First-principles data

Within r2SCAN+rVV10, the etch step (*O)2SiF2 + HF(g) + NH3(g) → (*O)SiF3 + *OH + NH3(g) (HF breaking the Si-O back bond, with NH3 as the proton's relay; once the site has reacted with 1 HF) on a-SiO2, surface OH number density = 4.1 per nm² (at a site where one Si atom starts bonded to F at 1.57, F at 1.58, O at 1.59, O at 1.61 Å, 1.45 nm² cell) (remark: one patch of a glass that a learned potential made; one site of one small amorphous model; the surface is metastable, as it has a lower form) is found to have a zero-point correction to the activation barrier from the adsorbed state of -0.02 eV, a zero-point energy correction to the transition-state energy, relative to the separated reactants of 0.15 eV, a ZPE correction to ΔE_coads of both molecules before reaction of 0.17 eV and a ZPE correction to the reaction energy (separated reactants → separated products) of 0.09 eV. Within LAK on r2SCAN geometries, an O atom (of a hydroxyl; neighbours Ga at 1.84 Å (which has 4 O), In at 2.13 Å (5 O); H at 1.055 Å; 1.05 Å from the defect) at an O vacancy holding two H (charge +2; as one H on metal and a hydroxyl; the missing O was bonded to 3 In; nearest metals In at 2.0 Å, In at 2.1 Å, In at 2.3 Å, Zn at 3.1 Å and In at 3.2 Å) in a-InGaZnO4 (remark: such values missed their lab check; a learned potential made the glass) is found to have a ¹⁷O C_Q of 5.51 MHz and an electric field gradient asymmetry parameter of 0.08. SiF2I adsorbed on Si-terminated Mo3Si(110) was studied in optB88-vdW//rev-vdW-DF2 (remark: the same calculation in rev-vdW-DF2 missed its lab check), where its ΔE_form (ref. HF(g), SiH4(g), HI(g), H2(g)) equals -4.80 eV. The fluorine interstitial next to the hydrogen interstitial in monoclinic HfO2 (P21/c, #14) (net spin 1 μB at charge -1 and 0 μB at charge -2, in a metastable form at charge -1) was studied in r²SCAN (remark: one charge is never the lowest (negative U); the pair isn't bound at some charges; the host also self-traps holes; such barriers missed their lab check, and real ones can be far lower), where its nonradiative hole capture barrier in the Marcus approximation, charge state -2 before capture equals 0.02 eV. Substitutional germanium next to the cobalt interstitial in diamond cubic Si (charge +1, spin 1, about C2v symmetry) was studied in r2SCAN on HSE06 geometries, where its sum of Co atomic spin populations equals 1.65 electrons, its sum of Ge atomic spin populations equals -0.01 electrons and its sum of Si atomic spin populations equals 0.36 electrons. gaseous SnCl2Br2 (name: dibromodichlorotin) was studied in ωB97M-V//ωB97X-D3(BJ), where its Br 4p AO contribution to the excess-electron MO (optimized anion) equals 42 %, its Sn 5s AO contribution to the excess-electron MO (optimized anion) equals 33 %, its Cl 3p AO contribution to the excess-electron MO (optimized anion) equals 12 %, its Sn 5p AO contribution to the excess-electron MO (optimized anion) equals 9 % and its r.m.s. radius of the attached electron's orbital in the geometry-optimised anion equals 2.5 Å. Within PBEsol on rescaled r2SCAN geometries, cleavage through a sheet of Mg on Ru sites in the (0001) plane of Ru (P63/mmc) (3.95 Mg per nm² or 1 per 4 primitive cells of the plane, neutral cell, cut between atomic planes 2.13 Å apart) (remark: the same calculation in r2SCAN missed its lab check) is found to have a change in relaxed cleavage energy per magnesium atom (energy of segregation from the crystal to the cleaved surface, negative means embrittlement) of -1.66 eV and a relative change in relaxed cleavage energy compared with the pristine crystal of -17.3 %. Within ωB97M-V/C-PCM//B3LYP-D4, the oxidative attack of peracetic acid on the Ge–Si bond of Ge(SiH3)2(OH)–SiH3 (a cluster mimicking SiGe) in aqueous medium (3 further explicit waters, etchant at 1 mol/L, multistep oxidation) (remark: this method missed its lab check; the vibrations don't confirm a saddle; ωB97M-V's barriers for Ge and SiGe are far above those from measured etch rates) is found to have an activation free energy at 25 °C (largest rise from the reactants or any earlier minimum) of 79.9 kJ/mol and a decadic logarithm of the Eyring–Polanyi rate per bond in s⁻¹ at 25 °C with etchant at 1 mol dm⁻³ of -1.2. An O atom (bonded to C and Hf, and to 2 Mo of the surface) of intact adsorbed Hf(OMe)4 on Mo(110) with one threefold-site O atom per two top-layer Mo atoms (2×1 periodicity) (coverage 0.89 per nm²) was studied in RPBE ΔSCF on r2SCAN+rVV10 geometries (remark: not checked against measurements), where its core-level O 1s binding-energy shift (relative to O bonded to C and Hf in gaseous Hf(OMe)4, after adding the adsorbate-free surface's work function) equals -0.42 eV.